Simulation summary

AM05 predicts that CsSnH (space group Ama2) has a ΔHf of -0.2 eV atom⁻¹.
r2SCAN+rVV10 predicts that Ti2GeN (space group P6_3/mmc) has a volume of 13 Å3/atom.
HSE12 gives Cs2SrZn2Se2S2 (space group C2/m) (remark: doubtful: it includes the strain energy of another functional's geometry) an energy relative to the composition-weighted average of Cs2SrZn2Se4 and Cs2SrZn2S4 in their C2/m forms of -5.570 meV per atom.
MS2 gives YTiPtPd (space group F-43m) an electronic density of states near the Fermi level (within about 0.2 eV) of 1.077 states/eV per atom and a Fermi velocity averaged over the Fermi surface of 3.369 10⁵ m/s.
DD-RSH-CAM gives MgAl2Se4 (space group R-3m) (on the lattice of MgAl2S4) a computed band-gap energy of 2.6 eV.
HSE06 hybrid DFT predicts that BaSiN2 (space group I-42d) has a ΔHf of -1.1 eV atom⁻¹.
HSE06 hybrid DFT gives VZn (space group P2_1/m) (remark: without LO-TO splitting) a highest optical phonon frequency at Γ of 284 cm-1.
MACE-MPA-0+D3(BJ) (machine-learned potential) gives Mg3HfZr2Ir3In3 (space group Imm2) a Voigt–Reuss–Hill shear modulus of 61.90 GPa, an E_Hill of 164.8 GPa, a highest phonon frequency at q = 0 for the cell used in the calculation of 325.6 cm-1, an energy relative to the composition-weighted average of MgZrIrIn and MgHfIrIn in their F-43m forms of -1.649 meV per atom, a Poisson's ratio (Hill) of 0.331 and a polycrystalline longitudinal sound velocity of 4.792 km/s.
DFT-LDA predicts that Ba2CuSi (space group R3m) has a volume of 32 Å3/atom.
DFT-LDA predicts that GaBrI2 (space group C2/m) (under an applied pressure of 3 GPa) has a frequency of the lowest Γ-point optical mode (negative values denote imaginary frequencies) of 14.84 cm-1.
PET-OMAD-S (machine-learned potential) predicts that LaAu5 (space group P4/mmm) (remark: without LO-TO splitting) has a highest optical phonon frequency at Γ of 126 cm-1.
HSE06 hybrid DFT predicts that V3Mo2 (space group R-3m) has a volume of 14 Å3/atom.
HSE06+BSE predicts that BiAlF6 (space group R-3) has an Eb^exc of the direct-exciton ground state of 1.567 eV, an excitation energy of the lowest-lying bright excitonic state of 5.594 eV and an index of refraction n at a wavelength of 589 nm accounting for electron-hole attraction of 1.612.
AM05 predicts that AgInGa (space group Ima2) (at the lattice parameters of AgInSn) has an electronic density of states near the Fermi level (within about 0.2 eV) of 0.428 states/eV per atom.
GGA-PBEsol gives SrTa2Si2C (space group P4/mmm) (at the lattice parameters of SrMo2Si2C) a computed band-gap energy of 0.0 eV.
DFT-LDA predicts that MgPb2Se3 (space group P-3m1) (+2.4% (0001) biaxial strain, out-of-plane dimension fixed) has a hole eff. mass (directional harmonic avg.) of 0.164 m₀, an elastic strain energy of 11.67 meV per atom and a mean biaxial stress (tension positive) of 2.967 GPa.